First-principles data

CdZn5S3Se3 in No. 8
functional: DFT-LDA
shortest distance from Se to its first shell of neighbours: 2.381 Å
longest distance from Se to its first shell of neighbours: 2.557 Å

MoSSe in Cm
functional: PBE+D3(BJ)
shortest distance from Se to its first shell of neighbours: 2.514 Å
longest distance from Se to its first shell of neighbours: 2.531 Å